Computed values

At the transition-state theory on ωB97M-V//r2SCAN+rVV10 level, the reaction O-H* + GeH4 → O-GeH3* + H2 on a-SiO2 with an OH site density of 4.1 sites/nm² (1.45 nm² slab cell, gas phase at 10 Pa) (remark: r2SCAN+rVV10 missed its lab check on sticking probabilities; one patch of a glass that a learned potential made; the adsorbed and transition states count from slightly different forms of the surface; the slab has a lower form) shows a log10 of the net rate per site in s⁻¹, ignoring competing reactions (150 °C) of -16.3, a log10 of the net rate per site in s⁻¹, ignoring competing reactions (250 °C) of -13.0, a log10 of the net rate per site in s⁻¹, ignoring competing reactions (350 °C) of -10.7 and a log10 of the net rate per site in s⁻¹, ignoring competing reactions (450 °C) of -9.0.

At the transition-state theory on r2SCAN+rVV10 level, the reaction Ru(cymene)(chd) → Ru(cymene)* + chd (Ru(cymene)(chd) = (1,3-cyclohexadiene)(p-cymene)ruthenium) on amorphous Si3N4 with 4.3 NH2 and 4.3 NH per nm² (1.16 nm² cell, gas at 10 Pa) (remark: this method missed its lab check on sticking probabilities; a lower path may exist; its edge-sharing tetrahedra may be unusually reactive; one patch of a glass that a learned potential made; the slab has a lower form; with estimated vibrations) shows a log10 of the net rate per site in s⁻¹, ignoring competing reactions (150 °C) of -28.6, a log10 of the net rate per site in s⁻¹, ignoring competing reactions (250 °C) of -23.2, a log10 of the net rate per site in s⁻¹, ignoring competing reactions (350 °C) of -19.5 and a log10 of the net rate per site in s⁻¹, ignoring competing reactions (450 °C) of -16.8.

According to transition-state theory on optB88-vdW//r2SCAN+rVV10, the reaction Ru(EtCp)(NC4H4) → C11H12NRu* + H* (by C-H scission; Ru(EtCp)(NC4H4) = (ethylcyclopentadienyl)(pyrrolyl)ruthenium) at a full inhibitor layer of acetic acid (bound by AcOH → C2H3O2* + ½ H2; 7.6 per nm²) on bare (0001) face of ruthenium (1.57 nm² slab cell, gas phase at 10 Pa) (remark: not checked against measurements; an inhibitor lifts off the surface, over an unknown barrier; from a constrained structure, not a true saddle; includes a rearrangement of the surface; the final products' energy is unknown; the inhibitors move aside, over an unknown barrier; with estimated vibrations) has a log10 of the net rate per site in s⁻¹, ignoring competing reactions (150 °C) of -62.7, a log10 of the net rate per site in s⁻¹, ignoring competing reactions (250 °C) of -51.0 and a log10 of the net rate per site in s⁻¹, ignoring competing reactions (350 °C) of -43.0.